Calculated properties

Ag11V6O26 in P-1 (element: Ag) was studied in PBEsol+U+V, where its mean U by linear response equals 8.26 eV, its mean V to the ligands by linear response equals 1.28 eV and its d share of the valence-band top by PBEsol+U+V equals 25 %.
Within PBEsol+U+V, Ca1 Fe1 La1 O6 Ta1 in Pc, monoclinic (element: Fe) is found to have a mean U by linear response of 7.51 eV, a mean V to the ligands by linear response of 0.92 eV and a d share of the valence-band top by PBEsol+U+V of 26 %.
MgMo2O4 in Fd-3m (element: Mo) was studied in PBEsol+U+V, where its mean U by linear response equals 4.28 eV, its mean V to the ligands by linear response equals 0.83 eV and its d share of the valence-band top by PBEsol+U+V equals 62 %.
O24 Ti1 V15 in P1, triclinic (element: V) was studied in PBEsol+U+V, where its mean U by linear response equals 6.11 eV, its mean V to the ligands by linear response equals 1.11 eV and its d share of the valence-band top by PBEsol+U+V equals 74 %.